Calculations on Si-site Re in Nb3Si2 (P4/mbm, No. 127) (site fraction 1/12) with HSE06 hybrid DFT yield a substitution energy of 2.51 eV.
Calculations on Pb6HfO8 (Fm-3m) with M06-HF yield a computed band gap of 6.75 eV.
With DFT (PBEsol), we obtain for a (10-10) surface slab of Ni2InGa2 (thickness t ≈ 11 Å (ordered-cell indices), Pb substitution at the outermost Ga sites) a mean distance to the nearest neighbour of 2.417 Å, a height between the outermost atoms of 10.76 Å and a distance from a replaced site to the nearest atom of the rest of the film of 2.464 Å.
Calculations on Mo-site Lu in 2H-MoTe2 (P63/mmc, No. 194) (site fraction 1/8) with optB88-vdW (remark: doubtful: it includes the strain energy of another functional's geometry) yield a substitution energy of -0.35 eV.
Calculations on CoAlGe (P4/nmm) with DFT (PBEsol) yield a density of states within about 0.4 eV of the Fermi level of 0.622 states/eV per atom.
Calculations on the (100) surface of Ti3Pd7 (C2/m) (20.6 Å film) with HSE06 hybrid DFT yield a density of states within about 0.2 eV of the Fermi level of 0.411 states/eV per atom.
With vdW-DF3-opt1, we obtain for As-site Sb (site 5 of 7) in ordered In0.875Ga0.125P0.125As0.875 (P1, No. 1) (site fraction 1/14) a computed gap between filled and empty levels of 0.000 eV.
Calculations on a (10-10) surface slab of SrPtZn (thickness ≈ 12 Å, indices referred to the ordered cell) with r2SCAN meta-GGA yield a density of states within about 0.2 eV of the Fermi level of 0.297 states/eV per atom.
With r2SCAN+rVV10, we obtain for the (110) surface of SrCa3Ge2 (Pmc21) (4.3 Å film) (remark: doubtful: the k-mesh, or the interpolation on it, may be too coarse) a work function of 2.24 eV.
Calculations on CaB2N3H13 (P21/c, No. 14) with DD-PBE0 yield a computed widest gap near the Fermi level of 7.962 eV and a computed gap between filled and empty levels of 7.962 eV.
With rev-vdW-DF2, we obtain for WPt2Ni(100) surface (I4/mmm, No. 139) (thickness t = 9.5 Å) (remark: doubtful: it includes the strain energy of another functional's geometry) a surface energy of 2.82 J/m2.
With MACE-MPA-0 (machine-learned potential), we obtain for Al3GaAs3Sb (Cm) a formation energy of -0.36 eV/atom.
With DFT (PBEsol), we obtain for I substituting for Te in AgCuGa2Se2Te2 (C2) (1 in 10) (remark: doubtful) a substitution energy of 0.39 eV.
Calculations on YHf5N6(010) surface (C2/m, No. 12) (thickness t = 14.5 Å) with DFT (PBEsol) yield a surface energy of 3.26 J/m2.
Calculations on ordered WAl0.5Ga0.5Se4 (Cm, No. 8) with DFT (PBEsol) yield a volume of 20.9 Å³/atom.
With TM, we obtain for Bi-site Ta in α-Bi2Se3 (site fraction 1/14) (remark: doubtful: the moment doesn't fit the electron count, so bands are partly filled on this k-mesh) a net spin moment of the cell of 1.499 μB and a largest spin moment on one atom of 0.692 μB.
With r2SCAN meta-GGA, we obtain for Cd substituting for Ca in CaPtPdIn (F-43m) (1 in 8) a density of states within about 0.4 eV of the Fermi level of 0.418 states/eV per atom.
With r2SCAN meta-GGA, we obtain for Mo-site Ru in WC-type MoP (site fraction 1/27) a lattice constant a of 3.239 Å, a lattice constant c of 3.170 Å, a mean distance from the doped site to its 6 nearest neighbours of 2.457 Å and a change in volume per atom of -0.117 %.
With DFT-LDA, we obtain for ordered Cd0.5Hg0.5S0.5Se0.5(100) surface (Pmn21, No. 31) (thickness t = 4.2 Å) (remark: doubtful: it includes the strain energy of another functional's geometry) a surface energy of 0.30 J/m2.
Calculations on a neutral vacant Cr site (site 1 of 3) in pseudo-hollandite TlCr5S8 (cell size N_atoms = 28) with DFT-LDA (remark: not the ground state) yield a net spin moment of the cell of 24 μB and a largest spin moment on one atom of 3.150 μB.
With mBEEF, we obtain for La-site W (site 1 of 2) in cubic La2O3 (Ia-3, No. 206) (site fraction 1/16) a net spin moment of the cell of 3 μB.
Calculations on a neutral vacant Zn site in La2Pd5Zn2 (P4/mmm, No. 123) (cell size N_atoms = 36) with r2SCAN+SOC yield a density of states within about 0.4 eV of the Fermi level of 0.416 states/eV per atom.
With PBEsol+DMFT, we obtain for FePd8Cu2 (C2/m, No. 12) a computed band gap of 0.00 eV.
Calculations on MgPd8(110) surface (I4/mmm, No. 139) (thickness t = 11.7 Å) with DFT-LDA yield a work function of 5.41 eV.